Simulation summary

LiBaBi (space group P-6m2); PET-MAD-S 1.6 (machine-learned potential); shear modulus (VRH average): 19.42 GPa; Young's modulus E in the Hill approximation: 46.06 GPa; elastic stiffness constant C11: 55.47 GPa; elastic stiffness constant C12: 11.68 GPa; elastic stiffness constant C13: 8.65 GPa; elastic stiffness constant C33: 51.44 GPa
ScRuZn2 (space group I4/mmm, No. 139); optB88-vdW; DOS within ~0.2 eV of EF: 0.372 states/eV per atom; mean carrier speed at the Fermi energy: 5.960 10⁵ m/s
In6AlAs6Sb (space group R3m, No. 160), at 2 GPa; PBEsol (remark: without LO-TO splitting); maximum zone-center phonon frequency (no LO-TO splitting): 355 cm⁻¹
Sn4Se3S3 (space group P2/m, No. 10); LDA; DOS within ~0.4 eV of EF: 0.372 states/eV per atom; maximum zone-centre phonon frequency ω_max of the modelled cell: 259.9 cm⁻¹
Y3Rh2Ag (space group P4/mmm, No. 123), biaxial ε∥ = +1.5%, (001) plane; WC; V/N: 20.9 A^3/atom
HfSn2 (space group I4/mcm); PBEsol; DOS within ~0.2 eV of EF: 0.578 states/eV per atom
In2Ga3P4As (space group Imm2, No. 44); r2SCAN; ΔHf: -0.44 eV/atom
CsTlO2 (space group R3m, No. 160); DD-RSH-CAM; calculated Eg: 2.72 eV
Mg2HgSn (space group Fm-3m, No. 225); PET-MAD-S 1.6 (machine-learned potential); incompressibility: 50 GPa
ZrSnSe2Te2 (space group P3m1); r²SCAN+rVV10+SOC; DOS within ~0.2 eV of EF: 0.154 states/eV per atom
CuO (space group P42/mmc), +2.4% uniaxial strain along [001], other dimensions held; r2SCAN; DOS within ~0.2 eV of EF: 0.555 states/eV per atom; mean carrier speed at the Fermi energy: 2.985 10⁵ m/s; polarization-averaged intraband plasma energy: 3.609 eV; Drude ħω_p (ab-plane component): 2.985 eV; Drude ħω_p (c-axis component): 4.610 eV; orientationally averaged ρλ figure of merit: 12.28 10⁻¹⁶ Ω m²
BaMg (space group P4/mmm, No. 123); PBEsol; electrical resistivity at 300 K: 28.1 μΩ cm
ScPtZn (space group P-62m, No. 189); HISS+SOC; DOS within ~0.2 eV of EF: 0.516 states/eV per atom
BiTeF (space group P63mc, No. 186), biaxial ε∥ = +1%, (0001) plane; SOGGA; mean electronic dielectric constant ε∞: 9.396; static refractive index n(0) averaged over directions: 3.065
In4Bi (space group P-3m1, No. 164), -0.8% strain applied along the [1-100] axis; HSE06; DOS within ~0.2 eV of EF: 0.377 states/eV per atom; strain energy: 0.215 meV per atom; uniaxial stress (+ tensile, − compressive): -0.323 GPa
NaMgPO4 (space group I-4, No. 82), at 20 GPa; SCAN+rVV10; calculated smallest direct gap: 7.045 eV